Simulation summary

Within r2SCAN, P at a vacancy trap on the C sublattice of titanium monocarbide (TiC) (Fm-3m) (remark: not checked against measurements; the lowest interstitial has a host atom off its site, which may take a high barrier to reach; in the undisturbed crystal it would dissolve less, bind to vacancies more strongly and perhaps move faster) is found to have a log10 of the vacancies per host atom needed to trap half of the P (100 °C) of -52.7, a log10 of the vacancies per host atom needed to trap half of the P (400 °C) of -28.7 and a log10 of the vacancies per host atom needed to trap half of the P (800 °C) of -17.6.
P trapped at a vacancy of Ni in Ni2Si (Pnma) (the lowest of the inequivalent Ni sites) was studied in RPBE on rescaled r²SCAN geometries (remark: not checked against measurements; the lowest interstitial has a host atom off its site, which may take a high barrier to reach; in the undisturbed crystal it would dissolve less, bind to vacancies more strongly and perhaps move faster; includes the vacancy's move to another kind of site), where its log10 of the vacancies per host atom needed to trap half of the P (100 °C) equals -30.2, its log10 of the vacancies per host atom needed to trap half of the P (400 °C) equals -17.0 and its log10 of the vacancies per host atom needed to trap half of the P (800 °C) equals -10.9.